First-principles data

GGA-PBEsol predicts that Al4BNAs4 (space group R3m) has a formation enthalpy of -0.2 eV/atom. PET-OMat-S (machine-learned potential) gives P2TaV3 (space group #107) a bulk modulus of 207 GPa. GGA-PBEsol predicts that Br4CoCu2 (space group #121) has a Debye characteristic temperature from elastic data of 177.1 K. LDA gives ordered Mg0.5Cd0.5S (space group #160) (pressurized to 3 GPa) a mean atomic volume of 22 Å^3/atom. PET-MAD-S 1.6 (machine-learned potential) predicts that BeHg2S5Zn2 (space group #160) has a Voigt–Reuss–Hill shear modulus of 24.62 GPa, a Young's modulus (Voigt–Reuss–Hill average) of 65.88 GPa, an elastic stiffness c11 of 92.60 GPa, an elastic stiffness c12 of 50.75 GPa, an elastic stiffness c13 of 46.68 GPa and an elastic stiffness c33 of 145.7 GPa. GGA-PBEsol gives AgAl4Cu (space group #124) a mean atomic volume of 16 Å^3/atom. MACE-MPA-0 (machine-learned potential) gives Ba2CuNRu (space group #123) a Voigt–Reuss–Hill shear modulus of 15.63 GPa, a Young's modulus (Voigt–Reuss–Hill average) of 41.28 GPa, an elastic stiffness c11 of 59.67 GPa, an elastic stiffness c12 of 10.04 GPa, an elastic stiffness c13 of 18.29 GPa and an elastic stiffness c33 of 177.7 GPa. AK13 predicts that ordered Sn0.125Si0.875 (space group #25) has a calculated E_gap of 1.1 eV. HSE predicts that Ca4AlGa3O10 (space group Fmm2) has a calculated E_gap of 4.4 eV. GGA-PBEsol gives BaY (space group #59) a λ_ep of 0.640 and an electron mean free path at 300 K of 2.006 nm. HSE predicts that F6GaIn2Na (space group #166) has a calculated E_gap of 4.2 eV. GGA-PBEsol predicts that C5Ge3Ti2 (space group #156) (remark: without LO-TO splitting) has a highest phonon wavenumber at q = 0 (without LO–TO splitting) of 741 cm⁻¹. HSE predicts that ordered MgSe0.25Te0.75 (space group #160) has a calculated E_gap of 2.8 eV. HISS predicts that Al2B2P3As (space group P3m1) (+4.5% shear strain between [0001] and [11-20]) has a calculated direct gap E_g,dir of 1.426 eV, a strain energy per atom of 5.539 meV per atom and a τ of 2.426 GPa. TASK predicts that RbYTe2 (space group R3m) has a directionally averaged hole effective mass (harmonic mean) of 0.513 m0. optB88-vdW predicts that Be2Se5SnZn2 (space group #44) has a formation enthalpy of -0.6 eV/atom. GGA-PBEsol predicts that AsPd2SiSr (space group #107) has a bulk modulus of 103 GPa. PET-OMat-S (machine-learned potential) predicts that LiS2Y (space group #122) (remark: without LO-TO splitting) has a highest phonon wavenumber at q = 0 (without LO–TO splitting) of 314 cm⁻¹. CHGNet 0.3.0 (machine-learned potential) gives Ga2Ni2Sn (space group #164) (-3% biaxial strain parallel to (0001)) a mean atomic volume of 16 Å^3/atom. r²SCAN-L predicts that B2CIr2Y (space group #139) has a mean atomic volume of 13 Å^3/atom. PET-OMat-S+D3(BJ) (machine-learned potential) predicts that InKSe2 (space group #119) has a formation enthalpy of -0.9 eV/atom. HSE gives CInMoTa (space group #164) a calculated E_gap of 0.0 eV. MS2 gives Cd4MgSe2Te3 (space group #160) (remark: doubtful: it includes the strain energy of another functional's geometry) a formation enthalpy of -0.6 eV/atom. r²SCAN gives LiSrP (space group P4/nmm) a mean atomic volume of 22 Å^3/atom.